Simulation summary

We ran PBEsol on WRh₂Zn intermetallic (space group #225) and found that its formation energy per atom is -0.09 eV per atom.
When NaZnP (space group P4/nmm) is calculated with r²SCAN, the formation energy per atom is -0.54 eV per atom.
When MnNi₅ intermetallic (space group #65) is calculated with r²SCAN, the formation energy per atom is -0.13 eV per atom.
When Pb₂TiO₄ (lead titanium oxide) (space group #135) is calculated with r²SCAN, the formation energy per atom is -2.15 eV per atom.
We ran r²SCAN on NaPbF₃ (sodium lead fluoride) (space group #62) and found that its formation energy per atom is -2.70 eV per atom.
When In3GaN4 (space group Cm) is calculated with r²SCAN, the formation energy per atom is -0.19 eV per atom.
We ran r²SCAN on VIr₅ intermetallic (space group #65) and found that its formation energy per atom is -0.36 eV per atom.
When spinel Y₂MgTe₄ is calculated with HSE06, the formation energy per atom is -1.49 eV per atom.